Simulation summary

Formula & Space group & System & Method & Remark & Result \\
\hline
cubic Sc₂O₃ & Ia-3 & H–vacancy defect pair (Hᵢ–V_O), C1 geometry, q = -1 & r2SCAN & - & mean distance from H to 2 Sc neighbours (for the defect's H, 80-site cell, one k-point) 1.978 Å; net spin moment 0 μB \\
Sb_4 on hydroxylated monoclinic HfO₂(-111), terminal OH density 2.3 nm⁻², bridging OH density 2.3 nm⁻² & - & unreacted on the surface & HSE06+D3(BJ)//r2SCAN+rVV10 & the same calculation in r2SCAN+rVV10 missed its lab check; the flat form isn't level & energy of the heaped or upright form less the flat-lying form -0.85 eV \\